Computed values

Q: What does PBEsol give for Sn2Ir2SeS in Pc (+2.4% biaxial strain in the (010) plane)?
A: The energy relative to the unstrained cell is 18.11 meV/atom and the mean in-plane stress, positive in tension is 6.016 GPa.

Q: What does PET-OMAD-S (machine-learned potential) give for Al3Ga2BAs6 in Cm (+2.4% biaxial strain in the (010) plane, other dimensions held)?
A: The energy relative to the unstrained cell is 13.03 meV/atom and the mean in-plane stress, positive in tension is 3.904 GPa.

Q: What does MS-PBEl give for CoAuO2 in P63/mmc (-2.25% uniaxial strain along [0001], other dimensions held)?
A: The energy relative to the unstrained cell is 8.609 meV/atom and the uniaxial stress, positive in tension is -10.91 GPa.

Task: estimate the r2SCAN result for Ag5LaSe4 in C2/m (+0.8% biaxial strain in the (100) plane).
Answer: energy relative to the unstrained cell 0.493 meV/atom and mean in-plane stress, positive in tension 0.421 GPa

Q: What does PET-OMat-S (machine-learned potential) give for Fe7Ni2 in P-3m1 (+3.6% biaxial strain in the (0001) plane)?
A: The energy relative to the unstrained cell is 30.37 meV/atom and the mean in-plane stress, positive in tension is 11.26 GPa.

Q: What does SevenNet-l3i5 (machine-learned potential) give for tausonite (strontium titanium trioxide) (+2.4% biaxial strain in the (111) plane, other dimensions held)?
A: The energy relative to the unstrained cell is 16.68 meV/atom and the mean in-plane stress, positive in tension is 8.678 GPa.

Q: What does r2SCAN+D3(BJ) give for C12H16CdN2S8 in C2/m (-0.8% biaxial strain in the (010) plane)?
A: The energy relative to the unstrained cell is 0.176 meV/atom and the mean in-plane stress, positive in tension is -0.232 GPa.

Task: estimate the PET-OMAD-S (machine-learned potential) result for Hg4SrAs2 in R-3m (-1.6% uniaxial strain along [11-20]).
Answer: energy relative to the unstrained cell -0.464 meV/atom and uniaxial stress, positive in tension 0.398 GPa

Task: estimate the MACE-MPA-0 (machine-learned potential) result for Cu2ZnSiS4 in Pmn21 (+0.75% uniaxial strain along [001]).
Answer: energy relative to the unstrained cell 0.394 meV/atom and uniaxial stress, positive in tension 0.910 GPa

Task: estimate the PET-OMAD-S (machine-learned potential) result for CrHfN in P4/nmm (+1% uniaxial strain along [001]).
Answer: energy relative to the unstrained cell 1.291 meV/atom and uniaxial stress, positive in tension 3.511 GPa

Task: estimate the SevenNet-0 (machine-learned potential) result for Pd3Pt3Y2 in Pmmm (+1% biaxial strain in the (001) plane).
Answer: energy relative to the unstrained cell 1.544 meV/atom and mean in-plane stress, positive in tension 1.360 GPa

Task: estimate the PET-MAD-S 1.6 (machine-learned potential) result for Y2ScAlN4 in C2/m (+1% uniaxial strain along [010]).
Answer: energy relative to the unstrained cell 1.046 meV/atom and uniaxial stress, positive in tension 2.626 GPa